Crystal, Space group, Functional, Remark, ΔHf [eV/atom]
Hf₂ZrTiN₄, "Pmm2, no. 25", optB86b-vdW, doubtful: it includes the strain energy of another functional's geometry, -1.96
MgCd₂S₂Se, "P1, no. 1", HSE06, -, -0.92